GGA-PBE gives KLaZrBiO6 in F-43m (remark: doubtful: it includes the strain energy of another functional's geometry) a formation enthalpy of -2.1 eV/atom.
r²SCAN predicts that orthorhombic cobalt palladium boride (Co$_3$PdB$_2$) in Fmm2, no. 42 (ferromagnetic) (remark: doubtful: it includes the strain energy of another functional's geometry) has a formation enthalpy of 0.0 eV/atom.
r2SCAN+rVV10 predicts that Pb4SSeTe2 in Pm has a formation enthalpy of -0.5 eV/atom.
GGA-PBE predicts that orthorhombic TlInAsBr in Fmmm, no. 69 has a formation enthalpy of -0.3 eV/atom.
vdW-DF2 gives hexagonal magnesium indium hafnium oxide (MgIn$_2$HfO$_6$) in P$\bar{6}$m2, no. 187 (remark: doubtful: it includes the strain energy of another functional's geometry) a formation enthalpy of -2.4 eV/atom.
MACE-MPA-0+D3(BJ) (machine-learned potential) predicts that monoclinic Mg$_2$TiSiO$_6$ in Cm, no. 8 has a formation enthalpy of -3.0 eV/atom.
WC gives trigonal Ge$_7$Sn in P3m1, no. 156 (remark: doubtful: it includes the strain energy of another functional's geometry) a formation enthalpy of 0.0 eV/atom.
GGA-PBE predicts that rhombohedral sodium platinum antimonide (NaPt$_4$Sb$_2$) in R$\bar{3}$m, no. 166 has a formation enthalpy of -0.3 eV/atom.
GGA-PBE gives Sn2GeTe3 in P-3m1 a formation enthalpy of -0.2 eV/atom.
GGA-PBE predicts that orthorhombic cobalt gold boride (CoAuB$_2$) in Amm2, no. 38 has a formation enthalpy of 0.3 eV/atom.
LDA predicts that rhombohedral CdIn$_4$As$_4$S in R3m, no. 160 has a formation enthalpy of -0.3 eV/atom.
LDA predicts that hexagonal zinc germanium dinitride in P$\bar{6}$m2, no. 187 (remark: doubtful: it includes the strain energy of another functional's geometry) has a formation enthalpy of 0.5 eV/atom.
GGA-PBE gives Ti4S4SeTe3 in Pm (remark: doubtful: it includes the strain energy of another functional's geometry) a formation enthalpy of -1.0 eV/atom.
r²SCAN predicts that Nb3VC3Si in P3m1 has a formation enthalpy of -0.6 eV/atom.
LDA gives rhombohedral Ga$_2$TeS in R$\bar{3}$m, no. 166 (remark: doubtful: it includes the strain energy of another functional's geometry) a formation enthalpy of -0.4 eV/atom.
GGA-PBEsol gives tetragonal cadmium zinc selenide (CdZn$_4$Se$_5$) in I$\bar{4}$m2, no. 119 a formation enthalpy of -0.6 eV/atom.
GGA-PBEsol predicts that rhombohedral yttrium scandium indium nitride (YScIn$_2$N$_4$) in R$\bar{3}$m, no. 166 (ordering with R$\bar{3}$m symmetry, 0% of pairs unlike) has a formation enthalpy of -0.9 eV/atom.
GGA-PBE gives LaScO3 in P3m1 a formation enthalpy of -3.3 eV/atom.
PET-OMAD-S+D3(BJ) (machine-learned potential) gives rhombohedral Na$_2$TeCl$_3$Br$_3$ in R3m, no. 160 a formation enthalpy of -1.1 eV/atom.
MACE-MPA-0 (machine-learned potential) gives NiAs-type nickel monoantimonide a formation enthalpy of -0.3 eV/atom. In experiments on it, the formation enthalpy is -20 kcal/mol (298 K).
GGA-PBE gives cubic MgPb$_2$TeO$_6$ a formation enthalpy of -1.5 eV/atom.
LDA predicts that trigonal InGaPAs in P3m1, no. 156 has a formation enthalpy of -0.3 eV/atom.
LDA predicts that rhombohedral InB$_2$N$_3$ in R$\bar{3}$c, no. 167 (remark: doubtful: it includes the strain energy of another functional's geometry) has a formation enthalpy of -0.8 eV/atom.
GGA-PBE predicts that orthorhombic TiTaRuAl intermetallic in Pmmm, no. 47 (remark: doubtful: it relaxed to a cell whose proportions differ from the given one's by over 8%) has a formation enthalpy of -0.4 eV/atom.
r²SCAN predicts that tetragonal lanthanum palladium antimonide (LaPdSb$_2$) in P4/nmm, no. 129 (remark: doubtful: it includes the strain energy of another functional's geometry) has a formation enthalpy of -1.0 eV/atom.
rev-vdW-DF2 gives gamma-zirconium monohydride a formation enthalpy of -0.4 eV/atom.
LDA gives trigonal ruthenium cobalt bromide (RuCoBr$_6$) in P$\bar{3}$1m, no. 162 (remark: doubtful: it includes the strain energy of another functional's geometry) a formation enthalpy of -0.7 eV/atom.
GGA-PBE gives LaLuO3 in P3m1 (remark: doubtful: it includes the strain energy of another functional's geometry) a formation enthalpy of -3.3 eV/atom.
r²SCAN gives Cs2SnPCl in #187 a formation enthalpy of -0.9 eV/atom.
GGA-PBE gives SnGe in P63mc a formation enthalpy of 0.0 eV/atom.
PET-MAD-S 1.6+D3(BJ) (machine-learned potential) gives cubic hafnium platinum silicide (HfPtSi) in F$\bar{4}$3m, no. 216 a formation enthalpy of -1.1 eV/atom.
GGA-PBE predicts that tetragonal lanthanum bismuth aluminum oxide (LaBiAl$_2$O$_6$) in P4/mmm, no. 123 has a formation enthalpy of -2.6 eV/atom.